First-principles data

formula; space group; case; theory; remark; result
hexagonal GaN; -; Ga vacancy, charge state -3, free-carrier scattering neglected, defect concentration 1 × 10²⁰ cm⁻³; HSE06 (partly with r2SCAN force constants) + T-matrix and Boltzmann transport; "the same calculation in r2SCAN missed its lab check on dopants that give free carriers; the defect's scattering is probably a little low; a lower structure may have been missed; this charge state may not be the stable one"; "mean phonon-defect scattering rate (1 THz) 0.27 ns⁻¹; mean phonon-defect scattering rate (1.5 THz) 1.4 ns⁻¹; mean phonon-defect scattering rate (2 THz) 4.6 ns⁻¹; mean phonon-defect scattering rate (3 THz) 27 ns⁻¹; mean phonon-defect scattering rate (4 THz) 120 ns⁻¹; mean phonon-defect scattering rate (6 THz) 99 ns⁻¹"
alpha-Al2O3; R-3c; La on Al's site, neutral, La relaxed off the site, 1e20 defects/cm³; PBEsol (partly with r2SCAN force constants) + T-matrix and Boltzmann transport; the same calculation in r2SCAN missed its lab check; "mean phonon-defect scattering rate (2 THz) 3.2 ns⁻¹; mean phonon-defect scattering rate (3 THz) 73 ns⁻¹; mean phonon-defect scattering rate (4 THz) 350 ns⁻¹; mean phonon-defect scattering rate (6 THz) 120 ns⁻¹; mean phonon-defect scattering rate (8 THz) 150 ns⁻¹; mean phonon-defect scattering rate (12 THz) 220 ns⁻¹"
diamond-cubic Ge; Fd-3m; Si(i), neutral defects at 1e20 cm⁻³; PBEsol (partly with r2SCAN force constants) + T-matrix and Boltzmann transport; "the same calculation in r2SCAN missed its lab check; from a small supercell, whose images affect the defect strongly; the host's gap nearly or wholly closes in this functional"; "mean phonon-defect scattering rate (0.5 THz) 0.11 ns⁻¹; mean phonon-defect scattering rate (1 THz) 2.5 ns⁻¹; mean phonon-defect scattering rate (1.5 THz) 67 ns⁻¹; mean phonon-defect scattering rate (2 THz) 97 ns⁻¹; mean phonon-defect scattering rate (3 THz) 84 ns⁻¹; mean phonon-defect scattering rate (4 THz) 100 ns⁻¹"
wurtzite ZnO; P63mc; As(O), uncharged, spin moment 1 μB per defect, 1e20 defects per cm³; r2SCAN + T-matrix and Boltzmann transport; "this method missed its lab check; leaves out scattering by the defect's spin or reorientation"; "mean phonon-defect scattering rate (1.5 THz) 50 ns⁻¹; mean phonon-defect scattering rate (2 THz) 190 ns⁻¹; mean phonon-defect scattering rate (3 THz) 75 ns⁻¹; mean phonon-defect scattering rate (4 THz) 69 ns⁻¹"
zinc blende GaAs; -; H(i), charge state -1, free-carrier scattering neglected, defect concentration 1 × 10²⁰ cm⁻³; r2SCAN + T-matrix and Boltzmann transport; "this method missed its lab check on dopants that give free carriers; the defect's scattering is probably a little low"; "mean phonon-defect scattering rate (0.5 THz) 0.042 ns⁻¹; mean phonon-defect scattering rate (1 THz) 1.0 ns⁻¹; mean phonon-defect scattering rate (1.5 THz) 33 ns⁻¹; mean phonon-defect scattering rate (2 THz) 71 ns⁻¹; mean phonon-defect scattering rate (3 THz) 41 ns⁻¹; mean phonon-defect scattering rate (4 THz) 89 ns⁻¹"
beta-Ga2O3; C2/m; H(i), charge state +1, free-carrier scattering neglected, defect concentration 1 × 10²⁰ cm⁻³; r2SCAN + T-matrix and Boltzmann transport; "this method missed its lab check on dopants that give free carriers; the defect's scattering is probably a little low; the longest shear waves are probably too slow"; mean phonon-defect scattering rate (1 THz) 0.071 ns⁻¹
4H-SiC; P63mc; S(C), 4H polytype, C(h) site, q = 0, defect concentration 1×10²⁰ cm⁻³; HSE06 (partly with r2SCAN force constants) + T-matrix and Boltzmann transport; "the same calculation in r2SCAN missed its lab check; from a small supercell, whose images affect the defect strongly"; "mean phonon-defect scattering rate (2 THz) 0.15 ns⁻¹; mean phonon-defect scattering rate (3 THz) 0.89 ns⁻¹; mean phonon-defect scattering rate (4 THz) 3.4 ns⁻¹; mean phonon-defect scattering rate (6 THz) 40 ns⁻¹; mean phonon-defect scattering rate (8 THz) 170 ns⁻¹; mean phonon-defect scattering rate (12 THz) 97 ns⁻¹"
zinc blende Ge0.5Si0.5; -; Mg(Ge), ordered structure, -2 charge state, defect concentration 1×10²⁰ cm⁻³, electron-phonon scattering neglected; r2SCAN + T-matrix and Boltzmann transport; "this method missed its lab check on dopants that give free carriers; the change in the bonds probably reaches beyond the atoms calculated; the real, disordered material conducts heat much less well"; "mean phonon-defect scattering rate (0.5 THz) 0.031 ns⁻¹; mean phonon-defect scattering rate (1 THz) 0.51 ns⁻¹; mean phonon-defect scattering rate (1.5 THz) 3.0 ns⁻¹; mean phonon-defect scattering rate (2 THz) 15 ns⁻¹; mean phonon-defect scattering rate (3 THz) 110 ns⁻¹; mean phonon-defect scattering rate (4 THz) 57 ns⁻¹"
β-Si3N4; -; Mg(Si), charge state -2, free-carrier scattering neglected, defect concentration 1 × 10²⁰ cm⁻³; r2SCAN + T-matrix and Boltzmann transport; "this method missed its lab check on dopants that give free carriers; the defect's scattering is probably a little low; this method makes the pure crystal's conductivity far too high"; "mean phonon-defect scattering rate (2 THz) 0.66 ns⁻¹; mean phonon-defect scattering rate (3 THz) 8.8 ns⁻¹; mean phonon-defect scattering rate (4 THz) 14 ns⁻¹; mean phonon-defect scattering rate (6 THz) 140 ns⁻¹; mean phonon-defect scattering rate (8 THz) 170 ns⁻¹; mean phonon-defect scattering rate (12 THz) 120 ns⁻¹"
bixbyite In2O3; Ia-3; H(i), charge state +1, free-carrier scattering neglected, defect concentration 1 × 10²⁰ cm⁻³; PBEsol (partly with r2SCAN force constants) + T-matrix and Boltzmann transport; "the same calculation in r2SCAN missed its lab check on dopants that give free carriers; the defect's scattering is probably a little low"; "mean phonon-defect scattering rate (0.5 THz) 0.013 ns⁻¹; mean phonon-defect scattering rate (1 THz) 0.23 ns⁻¹; mean phonon-defect scattering rate (1.5 THz) 1.3 ns⁻¹; mean phonon-defect scattering rate (2 THz) 5.4 ns⁻¹; mean phonon-defect scattering rate (3 THz) 23 ns⁻¹; mean phonon-defect scattering rate (4 THz) 28 ns⁻¹"
wurtzite AlN; P63mc; Co(Al), charge state -1, 3 unpaired electrons, free-carrier scattering neglected, defect concentration 1 × 10²⁰ cm⁻³; PBEsol (partly with r2SCAN force constants) + T-matrix and Boltzmann transport; "the same calculation in r2SCAN missed its lab check on dopants that give free carriers; the defect's scattering is probably a little low; leaves out scattering by the defect's spin or reorientation"; "mean phonon-defect scattering rate (2 THz) 0.54 ns⁻¹; mean phonon-defect scattering rate (3 THz) 5.3 ns⁻¹; mean phonon-defect scattering rate (4 THz) 87 ns⁻¹; mean phonon-defect scattering rate (6 THz) 93 ns⁻¹; mean phonon-defect scattering rate (8 THz) 91 ns⁻¹; mean phonon-defect scattering rate (12 THz) 92 ns⁻¹"
periclase (MgO); -; P(Mg), charge state +1, free-carrier scattering neglected, defect concentration 1 × 10²⁰ cm⁻³; HSE06 (partly with r2SCAN force constants) + T-matrix and Boltzmann transport; "the same calculation in r2SCAN missed its lab check on dopants that give free carriers; the defect's scattering is probably a little low"; "mean phonon-defect scattering rate (2 THz) 0.92 ns⁻¹; mean phonon-defect scattering rate (3 THz) 4.8 ns⁻¹; mean phonon-defect scattering rate (4 THz) 15 ns⁻¹; mean phonon-defect scattering rate (6 THz) 140 ns⁻¹; mean phonon-defect scattering rate (8 THz) 150 ns⁻¹; mean phonon-defect scattering rate (12 THz) 190 ns⁻¹"
monoclinic ZrO2; P21/c; vacancy on O's site, threefold O site, charge +2, no free-carrier scattering, 1e20 defects/cm³; PBEsol (partly with r2SCAN force constants) + T-matrix and Boltzmann transport; "the same calculation in r2SCAN missed its lab check on dopants that give free carriers; the defect's scattering is probably a little low; the host's anharmonic force constants fit less well than usual; a lower structure may have been missed; this charge state may not be the stable one"; "mean phonon-defect scattering rate (1.5 THz) 2.7 ns⁻¹; mean phonon-defect scattering rate (2 THz) 8.7 ns⁻¹; mean phonon-defect scattering rate (3 THz) 66 ns⁻¹; mean phonon-defect scattering rate (4 THz) 120 ns⁻¹; mean phonon-defect scattering rate (6 THz) 130 ns⁻¹; mean phonon-defect scattering rate (8 THz) 150 ns⁻¹"
tetragonal rutile SnO2; -; As(Sn), charge state +1, free-carrier scattering neglected, defect concentration 1 × 10²⁰ cm⁻³; PBEsol (partly with r2SCAN force constants) + T-matrix and Boltzmann transport; "the same calculation in r2SCAN missed its lab check on dopants that give free carriers; the defect's scattering is probably a little low"; "mean phonon-defect scattering rate (1.5 THz) 0.45 ns⁻¹; mean phonon-defect scattering rate (2 THz) 1.7 ns⁻¹; mean phonon-defect scattering rate (3 THz) 25 ns⁻¹; mean phonon-defect scattering rate (4 THz) 36 ns⁻¹; mean phonon-defect scattering rate (6 THz) 55 ns⁻¹; mean phonon-defect scattering rate (8 THz) 110 ns⁻¹"
diamond cubic Si; Fd-3m; Si vacancy, charge state +2, free-carrier scattering neglected, defect concentration 1 × 10²⁰ cm⁻³; HSE06 (partly with r2SCAN force constants) + T-matrix and Boltzmann transport; "the same calculation in r2SCAN missed its lab check on dopants that give free carriers; the change in the bonds probably reaches beyond the atoms calculated; from a small supercell, whose images affect the defect strongly; a lower structure may have been missed; this charge state may not be the stable one; rough, as an atom is too loosely held to be harmonic"; "mean phonon-defect scattering rate (1 THz) 2.7 ns⁻¹; mean phonon-defect scattering rate (1.5 THz) 40 ns⁻¹; mean phonon-defect scattering rate (2 THz) 830 ns⁻¹; mean phonon-defect scattering rate (3 THz) 130 ns⁻¹; mean phonon-defect scattering rate (4 THz) 160 ns⁻¹; mean phonon-defect scattering rate (6 THz) 140 ns⁻¹"
c-BN; -; Ni(B), 1×10^20 uncharged defects per cm³, each with 3 unpaired electrons; PBEsol (partly with r2SCAN force constants) + T-matrix and Boltzmann transport; "the same calculation in r2SCAN missed its lab check; leaves out scattering by the defect's spin or reorientation; from a small supercell, whose images affect the defect strongly"; "mean phonon-defect scattering rate (3 THz) 0.61 ns⁻¹; mean phonon-defect scattering rate (4 THz) 2.9 ns⁻¹; mean phonon-defect scattering rate (6 THz) 110 ns⁻¹; mean phonon-defect scattering rate (8 THz) 280 ns⁻¹; mean phonon-defect scattering rate (12 THz) 65 ns⁻¹; mean phonon-defect scattering rate (16 THz) 96 ns⁻¹"